{"formula": "Cr3Fe5", "sg": "Cmmm", "case": "-1% biaxial strain in the (001) plane", "xc": "DFT (PBEsol)", "remark": "doubtful", "distance from Cr to its farthest first-shell neighbor [Å]": 2.479, "strain perpendicular to the (001) plane [%]": 1.201}
{"formula": "Cr4CP3", "sg": "C2", "case": "at 12 gigapascals", "xc": "DFT (r2SCAN)", "distance from Cr to its farthest first-shell neighbor [Å]": 2.403, "relative volume change [%]": -6.715}
{"formula": "Cr4Al11", "sg": "P-1", "case": "at 12 gigapascals", "xc": "DFT (r2SCAN)", "remark": "doubtful: the cells may differ in a second way, such as a distortion that only some of them made, so their differences needn't come from the stated change", "distance from Cr to its farthest first-shell neighbor [Å]": 2.818, "relative volume change [%]": -9.464}
{"formula": "Ta11Cr", "sg": "Cmmm", "case": "biaxial ε∥ = +1.6%, (100) plane", "xc": "DFT (r2SCAN)", "distance from Cr to its farthest first-shell neighbor [Å]": 2.788, "strain perpendicular to the (100) plane [%]": -1.934}
{"formula": "Cr7Ga3", "sg": "C2/m", "case": "uniaxial [010] strain of +1.5%", "xc": "DFT (PBEsol)", "remark": "doubtful", "distance from Cr to its farthest first-shell neighbor [Å]": 3.123, "average transverse strain [%]": -0.381}
{"formula": "TaNb2Cr2N5", "sg": "Imm2", "case": "at 5 gigapascals", "xc": "DFT (r2SCAN)", "distance from Cr to its farthest first-shell neighbor [Å]": 2.135, "relative volume change [%]": -1.701}
{"formula": "ZrCrSi4C6", "sg": "Pmm2", "case": "uniaxial [001] strain of -3%", "xc": "DFT (r2SCAN)", "distance from Cr to its farthest first-shell neighbor [Å]": 1.954, "average transverse strain [%]": 0.972}
{"formula": "CrCo", "sg": "Pnma", "case": "at 20 GPa", "xc": "DFT (r2SCAN)", "distance from Cr to its farthest first-shell neighbor [Å]": 2.467, "relative volume change [%]": -5.926}
{"formula": "VCrB2", "sg": "Amm2", "xc": "DFT (r2SCAN)", "distance from Cr to its farthest first-shell neighbor [Å]": 2.294}
{"formula": "Ti2Cr2CN3", "sg": "Cmm2", "xc": "DFT (r2SCAN)", "distance from Cr to its farthest first-shell neighbor [Å]": 2.145}
{"formula": "Sc2Cr2CSi2", "sg": "C2/m", "case": "at 12 gigapascals", "xc": "DFT (r2SCAN)", "distance from Cr to its farthest first-shell neighbor [Å]": 1.849, "relative volume change [%]": -6.513}
{"formula": "CrPTe3", "sg": "C2/m", "case": "biaxial ε∥ = -2%, (001) plane", "xc": "rev-vdW-DF2", "distance from Cr to its farthest first-shell neighbor [Å]": 2.700, "strain perpendicular to the (001) plane [%]": 1.796}
{"formula": "Cr3B4", "sg": "Immm", "case": "uniaxial [001] strain of -1.6%", "xc": "DFT (r2SCAN)", "distance from Cr to its farthest first-shell neighbor [Å]": 2.310, "average transverse strain [%]": 0.374}
{"formula": "Cr3Au5", "sg": "Cmmm", "case": "+3% biaxial strain in the (001) plane", "xc": "DFT (PBEsol)", "remark": "not the ground state", "distance from Cr to its farthest first-shell neighbor [Å]": 3.093, "strain perpendicular to the (001) plane [%]": -3.781}
{"formula": "TiVCr2N4", "sg": "Pmm2", "case": "at 4.5 gigapascals", "xc": "DFT (PBEsol)", "remark": "doubtful", "distance from Cr to its farthest first-shell neighbor [Å]": 2.050, "relative volume change [%]": -1.542}
{"formula": "Cr2OSBr2", "sg": "Pmmn", "case": "at 0.5 gigapascals", "xc": "r²SCAN+rVV10", "distance from Cr to its farthest first-shell neighbor [Å]": 2.495, "relative volume change [%]": -1.761}
{"formula": "CrMnAs2", "sg": "Pmn21", "case": "-0.5% biaxial strain in the (100) plane", "xc": "DFT (PBEsol)", "distance from Cr to its farthest first-shell neighbor [Å]": 2.862, "strain perpendicular to the (100) plane [%]": 0.530}